DFT results

According to vdW-DF, a Te-on-As substitution (Te<sub>As</sub>) in monoclinic InAsS (P2<sub>1</sub>/m, No. 11) (1 out of 8) (remark: doubtful: it includes the strain energy of another functional's geometry) has a substitution energy of 0.20 eV.